First-principles data

At the HSE06 level, a neutral Rh-site vacancy (V_Rh) in rhombohedral RhTi2C in No. 166 (simulation box of 28 atoms) shows a near-Fermi-level density of states (DOS, window half-width ≈ 0.4 eV) of 0.457 states/eV per atom.